Crystal & Symmetry & Method & Hole mass (harmonic mean over directions) [m_e] \\
\hline
CsTlCl3 & Fm-3m & GLLB-SC & 0.650 \\